Computed values

dissociative ionization of gas-phase LaI₃ by electron impact to give LaI₂⁺ + I + 2e⁻ / B2GP-PLYP-D3(BJ)//ωB97X-D3(BJ) (remark: not checked against measurements; includes a large, rough spin-orbit shift) / thermochemical threshold energy at 0 K: 9.74 eV
the gas-phase dissociative ionization e⁻ + GeCl2(PH3) → GeCl2⁺ + PH3 + 2 e⁻ / ωB97M-V//ωB97X-D3(BJ) (remark: not checked against measurements) / thermochemical threshold energy at 0 K: 10.47 eV